Simulation summary

Crystal; Symmetry; Case; Theory; Remark; Result
tetragonal Ni2Cu2Al; I4/mmm, #139; ε_biax = +1% in the (001) plane; r2SCAN; -; lowest q = 0 optical phonon frequency ν_opt (minus sign if imaginary) 164.6 1/cm
tetragonal TaTi2Al4; I4/mmm, #139; -; r2SCAN+SOC; -; V/N 16 Å³/atom
MgAu2SiSe4; I-42m; -; LDA; doubtful: it includes the strain energy of another functional's geometry; formation energy from the elements -0.3 eV/atom
tetragonal TaV2Ga; P4/mmm, #123; -; PBEsol; -; formation energy from the elements -0.2 eV/atom
orthorhombic HgSnBiAs; I212121, #24; -; LDA; -; formation energy from the elements 0.1 eV/atom
Li2PbGeSe2S2; Fmm2; -; PBEsol; -; V/N 22 Å³/atom
monoclinic TlSbF4; C2, #5; -; HISS; -; lowest q = 0 optical phonon frequency ν_opt (minus sign if imaginary) 39.58 1/cm
hexagonal Ta6Ge2P; P-62m, #189; -; PBEsol; -; V/N 16 Å³/atom
tetragonal VRuCu2; P4/mmm, #123; -; PBEsol; -; V/N 12 Å³/atom
tetragonal LaCu2BiO2Te2; P4mm, #99; -; HSE06; without LO-TO splitting; maximum zone-center phonon frequency (no LO-TO splitting) 407 1/cm
orthorhombic VWCuPt; Pmmm, #47; -; HSE06; without LO-TO splitting; maximum zone-center phonon frequency (no LO-TO splitting) 242 1/cm
NbRu2Mo5; I4/mmm; -; PET-OMAD-S (machine-learned potential); without LO-TO splitting; maximum zone-center phonon frequency (no LO-TO splitting) 259 1/cm
tetragonal Rb2PdH4; P42/mnm, #136; -; r2SCAN; -; "average electronic part of the relative permittivity 2.703; directionally averaged long-wavelength refractive index 1.644; refractive index difference ne − no 0.022"
rhombohedral TaNbCo3Cu; R3m, #160; -; vdW-DF2; -; formation energy from the elements -0.1 eV/atom
tetragonal KAgC2; P4/mmm, #123; -2.25% biaxial (110) strain at constant perpendicular cell length; PET-OMat-S (machine-learned potential); -; lowest q = 0 optical phonon frequency ν_opt (minus sign if imaginary) 64.45 1/cm
delafossite AgInO2; R-3m; -3% uniaxial strain along [11-20], other dimensions held; r2SCAN; -; "strain energy 7.906 meV per atom; uniaxial stress (tension positive) -5.895 GPa"
rhombohedral SrAg2PbCl6; R-3, #148; at p = 1.5 GPa; PBEsol; -; "lowest q = 0 optical phonon frequency ν_opt (minus sign if imaginary) 33.72 1/cm; average electronic part of the relative permittivity 4.000; directionally averaged long-wavelength refractive index 2.000; refractive index difference ne − no 0.071"
trigonal RbK3Na2As2; P3m1, #156; under uniaxial strain of -2% in the [11-20] direction; PET-OMat-S (machine-learned potential); -; lowest q = 0 optical phonon frequency ν_opt (minus sign if imaginary) 47.31 1/cm
orthorhombic MgZr3Pt2PdAl2; Amm2, #38; -; TM; doubtful: it includes the strain energy of another functional's geometry; formation energy from the elements -0.8 eV/atom
monoclinic Ta2VCo2Cu; C2/m, #12; -; HSEsol; -; lowest q = 0 optical phonon frequency ν_opt (minus sign if imaginary) 74.68 1/cm
orthorhombic VAu; Pmma, #51; -; vdW-DF; -; V/N 16 Å³/atom
rhombohedral TiSiC2; R3m, #160; ε_biax = -1% in the (0001) plane; HISS; -; theoretical Eg 2.0 eV
tetragonal RbMgCsF4; I4mm, #107; -; PBEsol; -; V/N 17 Å³/atom
quaternary Heusler MnCoNiSn; -; -; PET-OMat-S (machine-learned potential); -; V/N 14 Å³/atom